First-principles data

Q: What does DFT-HSE06 give for hexagonal EuAuBi (P6₃/mmc) (at the lattice parameters of EuCuBi)?
A: The theoretical band gap is 0.0 eV.

Q: What does DFT-HSE06 give for tetragonal Hf₃Mn₂Ag (P4/mmm) (at 15 gigapascals)?
A: The theoretical band gap is 0.0 eV.